Simulation summary

formula & system & functional & remark & ΔE$_{ads}$ relative to the clean surface (positive = weaker adsorption) [eV] \\
\hline
CH$_{3}$CH$_{2}$I adsorbed on the (110) face of molybdenum with an existing adlayer of 2.3 acac/nm² & 1.75 nm² cell, acac: acetylacetonate & RPBE//rev-vdW-DF2 & the same calculation in rev-vdW-DF2 missed its lab check on clean surfaces; the layer has a lower arrangement that the search missed; the clean surface's cell may differ in width & 0.91 \\
RhH(CO)$_{4}$(ads) on CO-precovered Rh(111) with a CO areal density of 7.9 × 10^14 cm⁻² & 1.01 nm² cell & RPBE//rev-vdW-DF2 & the same calculation in rev-vdW-DF2 missed its lab check on clean surfaces; a bond is so stretched that an adsorbate may be little more than its pieces; a ligand is bound by another atom than usual; a pose with a barely broken bond is lower; an adsorbed state may be short-lived; it may split as it lands & 2.07 \\
H2O adsorbed on Ru(0001) precovered with 1.9 chd per nm² & 1.59 nm² cell, chd: 1,3-cyclohexadiene & RPBE//rev-vdW-DF2 & the same calculation in rev-vdW-DF2 missed its lab check on clean surfaces; the clean surface's cell may differ in width & 0.16 \\
HCOO(ad) on an Ir(111) slab preloaded with 1.2 C5H4Et groups per nm² & 1.61 nm² cell & r2SCAN+rVV10//rev-vdW-DF2 & the same calculation in rev-vdW-DF2 missed its lab check on clean surfaces; the clean surface's cell may differ in width & -0.07 \\
SiH$_{2}$Cl* on iPr-DAD-precovered Si-terminated CoSi$_{2}$(111) (0.7 iPr-DAD per nm²) & 1.49 nm² cell, iPr-dad: 1,4-diisopropyl-1,4-diazabutadiene & RPBE//rev-vdW-DF2 & the same calculation in rev-vdW-DF2 missed its lab check on clean surfaces; the clean surface's cell may differ in width & -0.08 \\